DFT results

chalcopyrite zinc germanium diarsenide, bromine incorporated on the arsenic sublattice, on 1 of 16 sublattice sites by DFT-PBEsol => substitution energy 0.64 eV
LiIn$_{2}$BiS$_{2}$ (space group I-4m2, no. 119) by DFT-r2SCAN => bulk modulus 37 GPa
ordered Ga$_{0.6}$Al$_{0.4}$P$_{0.4}$Sb$_{0.6}$ (space group Cm, no. 8) by PET-OMat-S (machine-learned potential) (remark: without LO-TO splitting) => highest zone-center phonon 392 cm-1
ordered Mg$_{0.5}$Zn$_{0.5}$Se$_{0.75}$Te$_{0.25}$(010) surface (space group Cm, no. 8), 10.4 Å thin film by MS1 => electron affinity 3.27 eV
GST-124 (GeSb$_{2}$Te$_{4}$) (space group R3m, no. 160), vanadium incorporated on the germanium sublattice, on 1 of 4 sublattice sites by DFT-HSE06 => calculated gap between filled and empty levels 0.184 eV, net spin moment of the cell 3 μB, largest spin moment on one atom 2.757 μB
Hf$_{2}$NiAsP (space group P6$_{3}$/mmc, no. 194), silver incorporated on the nickel sublattice, on 1 of 6 sublattice sites by TM => density of states within about 0.4 eV of the Fermi level 0.294 states/eV per atom
Ti$_{2}$WSi$_{2}$, (101) film, roughly 11 angstroms thick, using the ordered phase's crystallographic axes, outermost titanium atoms replaced by niobium by DFT (LDA) => work function 4.24 eV
Pt$_{3}$Ag$_{2}$ (space group P-3m1, no. 164) by DFT-r2SCAN => density of states within about 0.2 eV of the Fermi level 0.737 states/eV per atom
Ga$_{2}$AlBAs$_{4}$ (space group P-42m, no. 111) by DFT-r2SCAN => lattice constant a 5.470 Å, lattice constant c 5.428 Å
Sc$_{4}$PtCu$_{2}$Al (space group R-3m, no. 166), nickel incorporated on the copper sublattice, on 1 of 8 sublattice sites by HSEsol => density of states within about 0.4 eV of the Fermi level 0.491 states/eV per atom
HfAlC$_{2}$ (space group P4/mmm, no. 123) by SCAN+rVV10 => density of states within about 0.4 eV of the Fermi level 0.514 states/eV per atom
LuBiO$_{3}$(11-20) surface (space group R3c, no. 161), 5.9 Å thin film by DFT-r2SCAN => electron affinity 1.80 eV
Sc2VAlO6 (space group R3) by SevenNet-0 (machine-learned potential) => shear modulus (Hill average) 56.50 GPa, Young's modulus (Hill average) 152.7 GPa, elastic constant C11 280.6 GPa, elastic constant C12 159.7 GPa, elastic constant C13 115.4 GPa, elastic constant C33 220.4 GPa
Y2Pd3ZnSi4 (space group P-4m2), Fe substituting for Pd (5-fold site), 1 in 12 by DFT-r2SCAN => density of states within about 0.4 eV of the Fermi level 0.329 states/eV per atom
Mg$_{2}$Pd$_{9}$Au (space group P4/mmm, no. 123), neutral magnesium-on-palladium antisite (site 1 of 4), 24 atoms/cell by DFT-PBEsol => density of states within about 0.4 eV of the Fermi level 0.772 states/eV per atom
Cs$_{2}$NiCl$_{5}$ (space group I4mm, no. 107) by SevenNet-l3i5+D3(BJ) (machine-learned potential) => elastic constant C44 6.47 GPa, highest zone-centre vibration of the computed cell 337.2 cm⁻¹, Poisson's ratio (Hill average) 0.330, longitudinal speed of sound in a polycrystal 2.433 km/s, transverse speed of sound in a polycrystal 1.225 km/s, elastic Debye temperature 127.8 K
InSbO$_{3}$ (space group R3m, no. 160), germanium incorporated on the antimony sublattice, on 1 of 7 sublattice sites by DFT-r2SCAN => calculated gap between filled and empty levels 1.485 eV
Na2AgBi3ZrS8 (space group C2/m) by DFT-HSE06 => hole mass (harmonic mean over directions) 0.348 m_e, energy of mixing from Ag3Bi3ZrS8 and Na3Bi3ZrS8 in the R-3m structure 2.684 meV/atom
Ni7GaP2 (space group I4/mmm), (100) surface, 3.6 Å film by MACE-MPA-0 (machine-learned potential) => surface energy 1.65 J/m2
Ta3V3SiGe2 (space group P-62m) by DFT-HSE06 => density of states within about 0.4 eV of the Fermi level 0.170 states/eV per atom, spin polarisation near the Fermi level -14.41 %, largest spin moment on one atom 1.607 μB, energy of mixing from TaVGe and TaVSi in the P-62m structure -13.27 meV/atom
MoMn2Al (space group Fm-3m) by DFT-PBEsol => density of states within about 0.4 eV of the Fermi level 0.841 states/eV per atom, spin polarisation near the Fermi level -48.31 %, largest spin moment on one atom 0.641 μB
TiMo$_{2}$SiC$_{4}$ (space group P3m1, no. 156) by PET-OMAD-S (machine-learned potential) (remark: doubtful: it relaxed to a cell whose proportions differ from the given one's by over 8%) => bulk modulus 207 GPa
Ge$_{13}$C (space group I-4m2, no. 119), neutral germanium vacancy (site 2 of 7), 28 atoms/cell by rev-vdW-DF2 => density of states within about 0.4 eV of the Fermi level 0.186 states/eV per atom
Rb$_{2}$LiRhH$_{6}$(11-20) surface (space group P-3m1, no. 164), 11.8 Å thin film by TM (remark: doubtful: it includes the strain energy of another functional's geometry) => surface energy 0.37 J/m2